Relaxed structures from a DFT study of a free-standing (001) film of 4 cation layers cut from tetragonal (P42/nmc) HfO2; indexed on a 3.6 × 3.6 × 5.2 Å cell, with 2 H2O taken up on each face per 25 Å² cell

They can include metastable forms, forms that only their symmetry keeps from distorting, and reference structures, such as a clean host or a free molecule. Many lattices were held, and may come from another functional. Learned potentials proposed many of the starting structures, and made any amorphous part.

A film (8 H, 8 Hf and 20 O atoms), relaxed in r2SCAN+rVV10:
36
Lattice="5.0421 0 0 0 5.0421 0 0 0 25.9" pbc="T T F"
H 3.775 1.264 7.001
H 3.69 3.799 7.09
H 0.24 4.901 7.702
O 4.085 0.888 7.828
H 2.238 2.363 7.795
O 3.411 3.418 7.927
O 1.581 1.651 7.992
O 0.876 4.193 7.968
Hf 2.464 0.025 9.106
Hf 0.016 2.547 9.087
O 3.645 1.462 10.235
O 1.377 3.595 10.305
O 1.141 1.105 10.413
O 3.858 3.954 10.377
Hf 2.528 2.506 11.632
Hf 5.031 5.023 11.627
O 3.77 1.064 12.785
O 1.252 3.951 12.816
O 1.305 1.422 12.991
O 3.73 3.597 12.996
Hf 0.025 2.531 14.126
Hf 2.511 5.029 14.188
O 3.824 1.412 15.288
O 1.2 3.649 15.323
O 1.324 1.134 15.559
O 3.699 3.937 15.599
Hf 4.99 0.085 16.718
Hf 2.524 2.498 16.67
O 3.437 0.955 17.711
O 1.645 4.213 17.751
H 2.361 4.931 17.77
O 0.884 1.746 18.013
O 4.206 3.434 18.082
H 4.97 2.673 18.243
H 1.304 1.377 18.796
H 3.843 3.792 18.899

A film (8 H, 8 Hf and 20 O atoms), relaxed in r2SCAN+rVV10:
36
Lattice="5.0421 0 0 0 5.0421 0 0 0 25.9" pbc="T T F"
H 3.935 1.297 6.99
H 1.295 3.801 7.09
H 5.003 0.134 7.636
O 4.264 0.9 7.803
O 0.9 4.199 7.871
O 1.689 1.64 8.143
H 2.403 2.359 8.123
O 3.466 3.443 8.175
Hf 5.033 2.576 9.222
Hf 2.562 4.971 9.166
O 3.64 1.332 10.286
O 1.403 3.729 10.334
O 1.11 1.237 10.589
O 3.926 3.83 10.595
Hf 2.514 2.498 11.701
Hf 0.01 0.016 11.768
O 3.943 1.322 12.882
O 1.087 3.724 12.902
O 1.425 1.25 13.105
O 3.597 3.792 13.08
Hf 5.024 2.531 14.26
Hf 2.508 5.019 14.264
O 3.593 1.176 15.473
O 1.359 3.947 15.519
O 3.924 3.667 15.593
O 1.05 1.457 15.668
Hf 4.958 0.062 16.802
Hf 2.506 2.576 16.791
O 4.078 1.679 17.899
O 3.353 4.216 17.923
O 0.851 3.464 17.962
O 1.55 0.94 18.069
H 4.737 2.391 18.091
H 2.717 4.926 18.183
H 1.136 3.816 18.809
H 1.261 1.302 18.91

A film (8 H, 8 Hf and 20 O atoms), relaxed in r2SCAN+rVV10:
36
Lattice="5.0421 0 0 0 5.0421 0 0 0 25.4" pbc="T T F"
H 3.848 1.285 6.998
H 3.698 3.806 6.998
H 2.265 2.388 7.727
H 0.239 4.909 7.727
O 4.128 0.937 7.848
O 3.418 3.458 7.849
O 1.617 1.675 7.948
O 0.887 4.196 7.948
Hf 2.478 0.05 9.063
Hf 0.026 2.571 9.063
O 1.072 1.162 10.325
O 3.605 1.431 10.261
O 1.432 3.684 10.325
O 3.941 3.952 10.262
Hf 2.513 2.511 11.593
Hf 5.034 5.031 11.594
O 3.979 1.249 12.844
O 3.568 3.769 12.844
O 1.463 1.272 12.869
O 1.042 3.793 12.869
Hf 5.034 2.509 14.113
Hf 2.513 5.031 14.113
O 3.578 1.176 15.397
O 1.055 1.336 15.409
O 3.97 3.697 15.397
O 1.451 3.857 15.41
Hf 2.513 2.511 16.646
Hf 5.036 5.031 16.646
O 1.555 1.017 17.881
O 4.075 1.485 17.875
O 0.952 3.538 17.881
O 3.474 4.006 17.875
H 3.472 0.934 18.398
H 0.95 1.57 18.4
H 4.078 3.455 18.398
H 1.556 4.091 18.402

A film (8 H, 8 Hf and 20 O atoms), relaxed in r2SCAN+rVV10:
36
Lattice="5.0421 0 0 0 5.0421 0 0 0 26.3" pbc="T T F"
H 3.628 1.286 6.992
H 3.577 3.874 7.272
O 3.956 0.891 7.803
H 0.132 4.934 7.756
H 2.136 2.368 7.946
O 1.459 1.665 8.111
O 3.298 3.452 8.09
O 0.75 4.236 8.091
Hf 2.367 0.053 9.209
Hf 4.957 2.571 9.184
O 3.483 1.527 10.149
O 1.282 3.622 10.417
O 1.039 1.14 10.591
O 3.76 3.942 10.621
Hf 2.504 2.477 11.721
Hf 0.054 4.916 11.797
O 3.582 0.932 12.59
O 1.277 3.801 12.965
O 1.213 1.302 13.18
O 3.756 3.457 13.372
Hf 2.567 0.046 14.178
Hf 0.188 2.537 14.485
O 4.263 0.767 15.084
O 1.568 3.755 15.484
O 1.619 1.266 15.774
O 4.229 3.268 16.28
Hf 0.27 5.039 16.786
Hf 2.522 2.554 17.15
O 3.556 0.664 17.745
H 2.801 0.028 17.884
O 1.546 4.05 18.021
O 0.944 1.504 18.284
H 4.701 2.433 18.851
H 1.252 0.951 19.011
O 3.815 2.869 19.023
H 3.972 3.776 19.308

A film (8 H, 8 Hf and 20 O atoms), relaxed in r2SCAN+rVV10:
36
Lattice="5.0421 0 0 0 5.0421 0 0 0 27.6" pbc="T T F"
H 2.918 0.891 7.014
O 3.176 1.287 7.851
H 1.027 3.702 7.867
H 2.616 2.11 7.982
O 1.685 3.406 8.508
O 4.239 3.997 8.808
H 0.21 0.242 8.906
O 0.882 0.94 9.128
Hf 2.743 4.955 9.7
Hf 0.175 2.699 10.023
O 3.413 1.664 10.474
O 1.46 4.029 11.067
O 3.966 3.985 11.346
O 0.903 1.652 11.787
Hf 2.705 2.624 12.321
Hf 0.212 4.991 12.659
O 3.439 0.946 13.174
O 1.475 3.627 13.676
O 3.996 3.627 13.92
O 0.919 0.946 14.421
Hf 2.734 4.992 14.937
Hf 0.185 2.624 15.275
O 3.425 1.652 15.808
O 1.447 3.985 16.25
O 3.983 4.029 16.529
O 0.895 1.664 17.121
Hf 2.699 2.699 17.574
Hf 0.225 4.955 17.895
O 3.409 0.94 18.467
H 2.736 0.242 18.689
O 1.722 3.999 18.788
O 4.21 3.406 19.09
H 0.101 2.111 19.616
O 0.665 1.29 19.742
H 3.552 3.704 19.729
H 0.427 0.897 20.586
